[PBE] SnPb3 (P-4m2, no. 115): volume per atom = 42.1 A^3/atom